Simulation summary

[LAK on r²SCAN geometries] melt-quenched amorphous InGaZnO₄ (quench rate 270 K/ps), O atom (bonded to 2 In, 1 Ga and 1 Zn; 3.86 Å from the defect) at interstitial H (charge +1; as a hydroxyl; nearest metals Zn at 2.3 Å, In at 2.5 Å, Zn at 2.8 Å, In at 2.9 Å and Zn at 3.1 Å) (remark: such values missed their lab check; a learned potential made the glass): quadrupole coupling C_Q of ¹⁷O = 2.76 MHz